Compound & Space group & Method & Result \\
\hline
SSe3SnTa & P3m1, no. 156 & r2SCAN+rVV10 & frequency of the lowest Γ-point optical mode (negative values denote imaginary frequencies) -35.65 cm-1 \\
FeGaMnNi & F-43m, no. 216 & DFT-LDA & mean atomic volume 11.1 A^3/atom \\